First-principles data

- cubic PtZnIn (F-43m, cubic): HSE06 density of states within about 0.2 eV of the Fermi level 0.345 states/eV per atom, mean Fermi velocity 11.99 10⁵ m/s
- hexagonal HfCuZn (P-6m2, hexagonal): r2SCAN density of states within about 0.2 eV of the Fermi level 0.708 states/eV per atom, mean Fermi velocity 4.764 10⁵ m/s
- CoPTe (P21/c): HSE06 theoretical band gap 0.56 eV
- monoclinic RuAgO4 (C2/c, monoclinic), neutral He in an interstitial position, pure-element reservoirs, 24-atom supercell: TM (remark: doubtful: it includes the strain energy of another functional's geometry) defect formation energy 0.74 eV
- cubic Hf4AgAu3Cu16 (P-43m, cubic): PBEsol energy of formation -0.26 eV per atom
- cubic Ni7Si (Fm-3m, cubic), neutral C in an interstitial position, supercell size: 32 atoms: r2SCAN+rVV10 density of states within about 0.4 eV of the Fermi level 0.899 states/eV per atom, spin polarisation near the Fermi level -53.27 %, largest spin moment on one atom 0.843 μB
- BaAu3Ga2 (P6/mmm): r2SCAN (remark: doubtful) density of states within about 0.4 eV of the Fermi level 0.501 states/eV per atom
- Ca8Rh (Fm-3m), (111) surface, 12.7 Å film: r2SCAN work function 2.85 eV
- monoclinic Ga4Al3N3P4 (Cm, monoclinic), substitutional C impurity at the N site (next to 4 Al), 1 of 9 replaced: LDA (remark: doubtful) net spin moment of the cell 0.000 μB, largest spin moment on one atom 0.000 μB
- Sr2Au4SnGe3 (P-4m2): HSE06 theoretical band gap 0.00 eV
- BaMnGa3 (P4/mmm), Ge substituting for Ga, 1 in 18: HSE06 (remark: doubtful) net spin moment of the cell 0.250 μB, largest spin moment on one atom 3.154 μB
- (010) monoclinic GeSi5 surface (P21/m, monoclinic), 5.8 Å film with H-terminated surfaces: r2SCAN ionization potential 4.95 eV
- monoclinic ZrTi2O6 (C2, monoclinic): PBEsol lattice constant a 10.33 Å, lattice constant b 5.718 Å, lattice constant c 6.393 Å
- In2Al3PAs4 (Imm2), neutral As vacancy (site 1 of 4), 30-atom cell: mTASK theoretical widest gap near the Fermi level 1.195 eV, theoretical gap between filled and empty levels 0.000 eV
- (100) orthorhombic La3Pt3Ni surface (Imm2, orthorhombic), 6.0 Å thick film: PET-OMat-S (machine-learned potential) surface energy 1.04 J/m²
- InGeTe (R-3m), Al substituting for In, 1 in 8: r2SCAN+rVV10 substitution energy -0.22 eV
- (010) orthorhombic Sc2ZrNiAu2Al3 surface (Amm2, orthorhombic), 6.2 Å thick film: HSE06 work function 3.49 eV
- trigonal Ti6Pb2O (P-3m1, trigonal), substitutional Sn impurity at the Pb site, 1 of 6 replaced: r2SCAN+SOC substitution energy -0.80 eV
- orthorhombic Ca3SiO (Imma, orthorhombic), substitutional Cr impurity at the Ca site (11-fold site), 1 of 18 replaced: PBEsol net spin moment of the cell 4.033 μB, largest spin moment on one atom 3.179 μB
- cubic TiNi4Cu (F-43m, cubic), neutral vacant Cu site, supercell size: 24 atoms: LAK density of states within about 0.4 eV of the Fermi level 0.732 states/eV per atom
- orthorhombic CaV3Sb4 (Fmmm, orthorhombic): PBEsol density of states within about 0.4 eV of the Fermi level 0.764 states/eV per atom
- tetragonal Rb5AgO2Te (P4/mmm, tetragonal), substitutional Pb impurity at the Ag site, 1 of 4 replaced: SOGGA theoretical gap between filled and empty levels 0.493 eV
- (10-10) hexagonal Sc2CoAl3 surface (P63/mmc, hexagonal), 9.1 Å thick film: r2SCAN mean distance to the nearest neighbour 2.659 Å, distance between the film's outermost nuclei 7.804 Å, shortest distance between two atoms 2.480 Å
- monoclinic Li2Al2SeTe3 (C2, monoclinic): PBEsol hole mass (harmonic mean over directions) 0.451 m_e, shear modulus (Hill average) 13.25 GPa, Young's modulus (Hill average) 34.97 GPa, Poisson's ratio (Hill average) 0.319, longitudinal speed of sound in a polycrystal 3.555 km/s, transverse speed of sound in a polycrystal 1.831 km/s
- tetragonal BaNb4O6 (P4/mmm, tetragonal): HSE06 density of states within about 0.4 eV of the Fermi level 0.160 states/eV per atom
- monoclinic In6GaP4As3 (Cm, monoclinic), substitutional Ge impurity at the As site (next to 4 In), 1 of 9 replaced: LDA (remark: doubtful: it includes the strain energy of another functional's geometry) substitution energy 1.18 eV
- trigonal Sc2Ir3Ga (P-3m1, trigonal): PBEsol density of states within about 0.4 eV of the Fermi level 0.208 states/eV per atom
- TiRhAl5 (P4/mmm), neutral Rh vacancy, 28-atom cell, from the pure elements: PET-OMat-S (machine-learned potential) defect formation energy 2.99 eV
- tetragonal RuCo2PtAl4 (P4/mmm, tetragonal): PBEsol volume 12.6 Å³ per atom
- (010) monoclinic Sr2Ni2As2N surface (C2/m, monoclinic), 5.9 Å thick film: r2SCAN work function 3.69 eV
- LaScRhSi2 (I-4m2): BLYP density of states within about 0.4 eV of the Fermi level 0.451 states/eV per atom
- Zn3GaO4 (I-42m), neutral Ga vacancy, 32-atom cell: LDA density of states within about 0.4 eV of the Fermi level 0.049 states/eV per atom